Computed values

r²SCAN+U predicts that Ca2CrF8 (P-1) has a me* (DOS) of 14 m_e, a conduction band effective density of states Nc at 300 K of 1.3e+21 per cm³, an energy distance to the next-lowest conduction band with the same spin orientation of 2.31 eV, an energy separation to the opposite-spin conduction band minimum of 1.49 eV, an effective hole mass of 29 m_e and a DOS effective mass m*_DOS (holes) of 16 m_e. r²SCAN+U+rVV10 predicts that KNiBr3 (P63/mmc) has an effective hole mass parallel to the ab plane of 1.5 m_e and an effective mass of holes in the c direction of 7.3 m_e.